We ran DFT (PBEsol) on the (10-10) surface of Ni2Ge in P63/mmc (3.4 Å film) (remark: doubtful) and found that its D(E) averaged from about 0.2 eV below to about 0.2 eV above E<sub>F</sub> is 0.605 states/eV per atom.
We ran PBE+D3(BJ) on a (111) surface slab of Lu-Ga compound LuGa<sub>3</sub> (approximately 10 Å thick) (remark: doubtful) and found that its D(E) averaged from about 0.2 eV below to about 0.2 eV above E<sub>F</sub> is 0.441 states/eV per atom.
We ran r2SCAN meta-GGA on a (10-10) surface slab of Al-Cu compound AlCu (~7 Å slab cut parallel to {211} of the cubic parent structure, with Ag occupying the outermost Cu sites) and found that its D(E) averaged from about 0.2 eV below to about 0.2 eV above E<sub>F</sub> is 0.284 states/eV per atom.
When the (100) surface of Ni2InSb in Pmn21 (5.7 Å film) is calculated with AM05, the D(E) averaged from about 0.2 eV below to about 0.2 eV above E<sub>F</sub> is 0.622 states/eV per atom.
We ran DFT-LDA on the (110) surface of B2 HfRu (13.6 Å thick film) and found that its D(E) averaged from about 0.2 eV below to about 0.2 eV above E<sub>F</sub> is 0.539 states/eV per atom.
When the (110) surface of MoN (molybdenum nitride) in I4/mmm (4.0 Å thick film) is calculated with DFT (PBE), the D(E) averaged from about 0.2 eV below to about 0.2 eV above E<sub>F</sub> is 0.406 states/eV per atom.
When the (10-10) surface of Be-Cr compound Be<sub>2</sub>Cr in P6<sub>3</sub>/mmc (10.9 Å thick film) is calculated with DFT-LDA (remark: doubtful), the D(E) averaged from about 0.2 eV below to about 0.2 eV above E<sub>F</sub> is 0.502 states/eV per atom.
When CdI2-type Br<sub>2</sub>Fe in P-3m1 is calculated with DFT-LDA, the D(E) averaged from about 0.2 eV below to about 0.2 eV above E<sub>F</sub> is 1.008 states/eV per atom, the ⟨v<sub>F</sub>⟩ is 1.111 10⁵ m/s, the spin polarization ratio near the Fermi energy is -100 % and the largest single-site spin moment (m<sub>max</sub>) is 3.340 μ_B. Experimentally, it has an ordered moment of 4.2 μB (for Fe, 4.2 K).
We ran DFT (PBE) on the Ni-Cu-Al compound NiCuAl in I4mm and found that its D(E) averaged from about 0.2 eV below to about 0.2 eV above E<sub>F</sub> is 0.448 states/eV per atom, its Voigt–Reuss–Hill shear modulus is 37.19 GPa, its Hill Young's modulus E<sub>H</sub> is 102.9 GPa, its elastic stiffness constant C<sub>11</sub> is 156.1 GPa, its elastic stiffness constant C<sub>12</sub> is 154.1 GPa and its elastic stiffness constant C<sub>13</sub> is 131.7 GPa.
When the Ti-Au compound TiAu<sub>2</sub> in I4/mmm is calculated with DFT (PBEsol), the D(E) averaged from about 0.2 eV below to about 0.2 eV above E<sub>F</sub> is 0.605 states/eV per atom, the ⟨v<sub>F</sub>⟩ is 2.052 10⁵ m/s, the spin polarization ratio near the Fermi energy is 31.25 % and the largest single-site spin moment (m<sub>max</sub>) is 0.227 μ_B.
We ran DFT-LDA on the (101) surface of gamma-AlTi (11.5 Å thick film) and found that its D(E) averaged from about 0.2 eV below to about 0.2 eV above E<sub>F</sub> is 1.220 states/eV per atom.
We ran DFT (PBE) on a (001) surface slab of W-Mo compound WMo (~10 Å slab cut parallel to the {211} planes of the cubic parent structure) and found that its D(E) averaged from about 0.2 eV below to about 0.2 eV above E<sub>F</sub> is 0.707 states/eV per atom.